Calculated properties

- Ge (germanium), substitutional tantalum atom, q = +1, Ta relaxed off-site to a vacancy–interstitial-like geometry, no electron–phonon scattering, defect density 1e20 cm⁻³, T = 300 K, relaxation time approximation: PBEsol (partly with r2SCAN force constants) + T-matrix and Boltzmann transport (remark: the same calculation in r2SCAN missed its lab check on dopants that give free carriers; from a small supercell, whose images affect the defect strongly; the host's gap nearly or wholly closes in this functional; the force constants are rough; sensitive to a small gap between the defect's levels) phonon frequency (below which 50% of the heat is carried) 0.60 THz, phonon mean free path (below which 50% of the heat is carried) 1300 nm
- corundum-type gallium oxide, chromium substituting for gallium, charge state 0, 3 unpaired spins, defect concentration 1e20 cm⁻³, at 300 K in the relaxation time approximation: PBEsol (partly with r2SCAN force constants) + T-matrix and Boltzmann transport (remark: the same calculation in r2SCAN missed its lab check; leaves out scattering by the defect's spin or reorientation) phonon frequency (below which 50% of the heat is carried) 2.5 THz, phonon mean free path (below which 50% of the heat is carried) 67 nm
- 4H-silicon carbide, gadolinium substituting for carbon, polytype 4H, C k-site, charge state +2, 1 unpaired e⁻, Gd relaxed off-site, carrier scattering excluded, N<sub>def</sub> = 1E20/cm³, 300 K, single-mode RTA: PBEsol (partly with r2SCAN force constants) + T-matrix and Boltzmann transport (remark: the same calculation in r2SCAN missed its lab check on dopants that give free carriers; the defect's scattering is probably a little low; leaves out scattering by the defect's spin or reorientation; may not be converged in the phonon mesh; from a small supercell, whose images affect the defect strongly; rough, as its distortion may be an artifact of one k-point) phonon frequency (below which 50% of the heat is carried) 4.0 THz, phonon mean free path (below which 50% of the heat is carried) 82 nm
- c-boron arsenide, titanium in an interstitial position, charge state +1, 3 unpaired electrons, free-carrier scattering neglected, defect concentration 1 × 10²⁰ cm⁻³, T = 300 K, RTA: HSE06 (partly with r2SCAN force constants) + T-matrix and Boltzmann transport (remark: the same calculation in r2SCAN missed its lab check on dopants that give free carriers; leaves out scattering by the defect's spin or reorientation) phonon frequency (below which 50% of the heat is carried) 2.1 THz, phonon mean free path (below which 50% of the heat is carried) 800 nm
- β-silicon nitride (space group P6<sub>3</sub>/m, no. 176), boron substituting for silicon, charge 0, 1 unpaired e⁻, defect conc. 1E20/cm³, temp. 300 K, BTE-RTA: PBEsol (partly with r2SCAN force constants) + T-matrix and Boltzmann transport (remark: the same calculation in r2SCAN missed its lab check; leaves out scattering by the defect's spin or reorientation; this method makes the pure crystal's conductivity far too high; sensitive to a small gap between the defect's levels) phonon frequency (below which 50% of the heat is carried) 4.1 THz, phonon mean free path (below which 50% of the heat is carried) 250 nm
- GaN (gallium nitride), antimony substituting for gallium, 1 × 10²⁰ cm⁻³ defects in the +1 charge state, 1 unpaired electron each, at 300 K in the relaxation time approximation, excluding scattering by free carriers: PBEsol (partly with r2SCAN force constants) + T-matrix and Boltzmann transport (remark: the same calculation in r2SCAN missed its lab check on dopants that give free carriers; the defect's scattering is probably a little low; leaves out scattering by the defect's spin or reorientation) phonon frequency (below which 50% of the heat is carried) 4.2 THz, phonon mean free path (below which 50% of the heat is carried) 140 nm
- AlN (aluminum nitride), arsenic in an interstitial position, charge 0, 1 unpaired e⁻, defect conc. 1E20/cm³, temp. 300 K, BTE-RTA: r2SCAN + T-matrix and Boltzmann transport (remark: this method missed its lab check; leaves out scattering by the defect's spin or reorientation) phonon frequency (below which 50% of the heat is carried) 4.3 THz, phonon mean free path (below which 50% of the heat is carried) 99 nm
- zinc-blende aluminum phosphide, fluorine in an interstitial position, defects of charge -1 at 1×10²⁰ cm⁻³, 300 K, single-mode relaxation time approximation, no scattering by free electrons or holes: r2SCAN + T-matrix and Boltzmann transport (remark: this method missed its lab check on dopants that give free carriers; the defect's scattering is probably a little low; rough, as an atom is too loosely held to be harmonic) phonon frequency (below which 50% of the heat is carried) 2.8 THz, phonon mean free path (below which 50% of the heat is carried) 100 nm
- ZnO (zinc oxide), cobalt substituting for zinc, charge state +1, 4 unpaired electrons, free-carrier scattering neglected, defect concentration 1 × 10²⁰ cm⁻³, T = 300 K, RTA: HSE06 (partly with r2SCAN force constants) + T-matrix and Boltzmann transport (remark: the same calculation in r2SCAN missed its lab check on dopants that give free carriers; the defect's scattering is probably a little low; leaves out scattering by the defect's spin or reorientation; the change in the bonds probably reaches beyond the atoms calculated) phonon frequency (below which 50% of the heat is carried) 2.0 THz, phonon mean free path (below which 50% of the heat is carried) 180 nm
- diamond cubic Si (space group Fd-3m), interstitial B, charge -1, no free-carrier scattering, 1e20 defects/cm³, 300 K, relaxation-time approximation: PBEsol (partly with r2SCAN force constants) + T-matrix and Boltzmann transport (remark: the same calculation in r2SCAN missed its lab check on dopants that give free carriers; rough, as its electronic state depends on the k-points; sensitive to a small gap between the defect's levels) phonon frequency (below which 50% of the heat is carried) 1.3 THz, phonon mean free path (below which 50% of the heat is carried) 1300 nm
- ZnInGaO4 (space group R3m), Pb on Ga's site, ordered model, charge +1, no free-carrier scattering, 1e20 defects/cm³, 300 K, relaxation-time approximation: PBEsol (partly with r2SCAN force constants) + T-matrix and Boltzmann transport (remark: the same calculation in r2SCAN missed its lab check on dopants that give free carriers; the defect's scattering is probably a little low; the real, disordered material conducts heat much less well) phonon frequency (below which 50% of the heat is carried) 1.3 THz, phonon mean free path (below which 50% of the heat is carried) 200 nm
- alpha-alumina (space group R-3c, no. 167), hafnium substituting for aluminum, defects of charge -1 at 1×10²⁰ cm⁻³, 300 K, single-mode relaxation time approximation, no scattering by free electrons or holes: HSE06 (partly with r2SCAN force constants) + T-matrix and Boltzmann transport (remark: the same calculation in r2SCAN missed its lab check on dopants that give free carriers; the defect's scattering is probably a little low; may not be converged in the phonon mesh) phonon frequency (below which 50% of the heat is carried) 5.2 THz, phonon mean free path (below which 50% of the heat is carried) 24 nm
- BN (boron nitride) (space group F-43m, no. 216), chlorine substituting for nitrogen, 1e20 neutral defects per cm³ at 300 K, in the relaxation time approximation: PBEsol (partly with r2SCAN force constants) + T-matrix and Boltzmann transport (remark: the same calculation in r2SCAN missed its lab check; from a small supercell, whose images affect the defect strongly) phonon frequency (below which 50% of the heat is carried) 5.3 THz, phonon mean free path (below which 50% of the heat is carried) 610 nm
- m-hafnium oxide, arsenic substituting for hafnium, defects of charge +1 at 1×10²⁰ cm⁻³, 300 K, single-mode relaxation time approximation, no scattering by free electrons or holes: PBEsol (partly with r2SCAN force constants) + T-matrix and Boltzmann transport (remark: the same calculation in r2SCAN missed its lab check on dopants that give free carriers; the defect's scattering is probably a little low; the host's anharmonic force constants fit less well than usual) phonon frequency (below which 50% of the heat is carried) 2.1 THz, phonon mean free path (below which 50% of the heat is carried) 41 nm
- zinc-blende ZnSe (space group F-43m), Al on Zn's site, charge +1, no free-carrier scattering, 1e20 defects/cm³, 300 K, relaxation-time approximation: HSE06 (partly with r2SCAN force constants) + T-matrix and Boltzmann transport (remark: the same calculation in r2SCAN missed its lab check on dopants that give free carriers; the defect's scattering is probably a little low) phonon frequency (below which 50% of the heat is carried) 1.3 THz, phonon mean free path (below which 50% of the heat is carried) 110 nm